{"formula": "amorphous SiO2 with 4.1 Si-CH3 per nm²", "case": "Hf atom (bonded to 4 F, and to 2 O of the surface) of intact adsorbed HfF4, coverage 0.69 per nm²", "xc": "r²SCAN ΔSCF on r²SCAN+rVV10 geometries", "remark": "not checked against measurements; one small patch, and a learned potential made the glass; less sure for a transition metal in a compound", "ΔEB(Hf 4f7/2) relative to Hf bound to 4 F in HfF4(g) [eV]": -2.84, "initial-state component of the Hf 4f7/2 binding energy shift with respect to Hf coordinated by 4 F atoms in gaseous HfF4 [eV]": -1.67, "final-state effect on the Hf 4f7/2 core-electron binding energy shift from Hf bonded to 4 F in gaseous HfF4 [eV]": -1.17}
{"formula": "the reaction SiH3Cl* → SiH2Cl* + H* on Ni-terminated δ-Ni2Si(100) (axes b < a < c)", "xc": "optB88-vdW//rev-vdW-DF2", "remark": "not checked against measurements", "ΔrE for separately adsorbed species [eV]": -0.24}
{"formula": "anatase (TiO2)", "case": "substitutional Rh on the Ti site", "xc": "r²SCAN with HSE06 band edges", "remark": "less sure for a partly filled d or f shell; the host's gap is unsure", "(+2/+1) charge transition level above the VBM [eV]": 1.18, "(+2/+1) charge transition level below the CBM [eV]": 2.46, "(+1/0) charge transition level above the VBM [eV]": 1.57, "(+1/0) charge transition level below the CBM [eV]": 2.07, "(0/−1) charge transition level above the VBM [eV]": 2.10, "(0/−1) charge transition level below the CBM [eV]": 1.54}
{"formula": "TiN(111) with a monolayer of O occupying the next N sites and an H:O ratio of 1:3 in that layer, versus amorphous HfO2 with 6.7 OH per nm²", "case": "initial uptake of tetrakis(dimethylamido)hafnium after the inhibitor trimethoxy(propyl)silane (100 Pa; a full layer wherever it stays), precursor at 10 Pa", "xc": "transition-state theory on optB88-vdW//r²SCAN+rVV10 (no better than guessing on published processes)", "remark": "r2SCAN+rVV10 missed its lab check on sticking probabilities; first steps on ideal surfaces, not a film's selectivity; one patch of a glass that a learned potential made; the limits are for a further step that takes 1 s or no time; this approach missed its lab check on selectivity; uptake on oxidised TiN may be too high", "lower limit of the base-10 logarithm of the rate of uptake on oxidised TiN relative to that on HfO2 at 150 °C": -13.6, "upper estimate of the log10 relative uptake rate, surface-oxidized TiN versus HfO2, at 150 °C": -3.3}